First-principles data

Formula, System, Method, Remark, Smallest of the three pseudocubic lattice parameters [Å], Length of the middle pseudocubic axis [Å], Longest cell edge in the pseudocubic setting [Å]
monoclinic (P21/c) ZrO2 with Sc on 12.5% of the cation sites and Nb on 12.5% of the cation sites, "stress-free, one quasi-random Zr24Sc4Nb4O64 cell", hybrid DFT (HSE06), not checked against measurements, 5.117, 5.165, 5.302